Simulation summary

MgCu4Sn (#216); MACE-MPA-0 (machine-learned potential); lowest ω_opt(Γ) (< 0 if imaginary): 72.68 1/cm
Ti4CoAg (#123); SevenNet-l3i5 (machine-learned potential); lowest ω_opt(Γ) (< 0 if imaginary): 80.09 1/cm
CdZn4Te5 (#44); PET-OMAD-S (machine-learned potential); lowest ω_opt(Γ) (< 0 if imaginary): 37.17 1/cm; direction-averaged lattice contribution to the thermal conductivity at 300 K: 7.219 W/m·K; orientation-averaged phonon thermal conductivity at 300 K for isotopically pure material: 7.380 W/m·K
ZnY2GeO6 (#148); r2SCAN; lowest ω_opt(Γ) (< 0 if imaginary): 77.65 1/cm
ZnSnSe (#156); LDA; lowest ω_opt(Γ) (< 0 if imaginary): 57.82 1/cm
Pb5Se4Te (#166), under biaxial strain of -2% in the (0001) plane; r2SCAN; lowest ω_opt(Γ) (< 0 if imaginary): 17.56 1/cm
Cd6S5Te (#156); Stillinger-Weber (force field); lowest ω_opt(Γ) (< 0 if imaginary): 37.90 1/cm
Mg3AuZn2 (#123); PET-MAD-S 1.6 (machine-learned potential); lowest ω_opt(Γ) (< 0 if imaginary): 76.54 1/cm
CaMgBiCl (#166); PBEsol+D3(BJ); lowest ω_opt(Γ) (< 0 if imaginary): 47.75 1/cm
Fr2ZnF5 (P4/mmm), +2% uniaxial strain along [110]; HSE06; lowest ω_opt(Γ) (< 0 if imaginary): 38.79 1/cm
SiGe2 (#58); PBEsol; lowest ω_opt(Γ) (< 0 if imaginary): 55.68 1/cm
CuSnAsSe (#160), at the lattice parameters of CuGeAsSe; PBEsol; lowest ω_opt(Γ) (< 0 if imaginary): 20.20 1/cm
Pb2CdI6 (#162), at 6 GPa; r2SCAN+D3(BJ); lowest ω_opt(Γ) (< 0 if imaginary): 12.00 1/cm
AgGaC4N4 (#215); r2SCAN; lowest ω_opt(Γ) (< 0 if imaginary): 28.59 1/cm; direction-averaged optical dielectric constant: 2.242; polarization-averaged long-wavelength refractive index: 1.498; optical anisotropy Δn (ne − no): 0.000
Zr2CoGe (#11); r2SCAN; lowest ω_opt(Γ) (< 0 if imaginary): 92.87 1/cm
VPb2Br6 (#12); r2SCAN+rVV10; lowest ω_opt(Γ) (< 0 if imaginary): 35.51 1/cm
Pb2HfOS3 (#71), at the lattice parameters of Ba2HfOS3; PBEsol; lowest ω_opt(Γ) (< 0 if imaginary): -126.1 1/cm
Zn4HgTe5 (#160), at the lattice parameters of Cd4HgTe5; r2SCAN; lowest ω_opt(Γ) (< 0 if imaginary): 22.79 1/cm
Cu2Al (#65); r2SCAN; lowest ω_opt(Γ) (< 0 if imaginary): 110.8 1/cm
Ba2AlSbO6 (#225); HSE06; lowest ω_opt(Γ) (< 0 if imaginary): 140.2 1/cm
Sc3InAl2N6 (#156); r2SCAN; lowest ω_opt(Γ) (< 0 if imaginary): 94.45 1/cm; direction-averaged lattice contribution to the thermal conductivity at 300 K: 7.760 W/m·K; κL perpendicular to c at 300 K: 8.365 W/m·K; orientation-averaged phonon thermal conductivity at 300 K for isotopically pure material: 7.766 W/m·K
CsSnGaF6 (#1), -1.2% uniaxial strain parallel to [001]; CAM-B3LYP (remark: doubtful: this method may have relaxed the cell to another structure than the given one); lowest ω_opt(Γ) (< 0 if imaginary): 19.84 1/cm
Ba2AlTaO6 (#225), +1% uniaxial strain parallel to [001]; r2SCAN; lowest ω_opt(Γ) (< 0 if imaginary): 138.1 1/cm; direction-averaged lattice contribution to the thermal conductivity at 300 K: 8.113 W/m·K; κL perpendicular to c at 300 K: 8.281 W/m·K; c-axis component of the lattice thermal conductivity tensor at 300 K: 7.776 W/m·K; orientation-averaged phonon thermal conductivity at 300 K for isotopically pure material: 8.143 W/m·K
Ba2CuNiO4 (C2/m); SevenNet-l3i5+D3(BJ) (machine-learned potential); lowest ω_opt(Γ) (< 0 if imaginary): 63.83 1/cm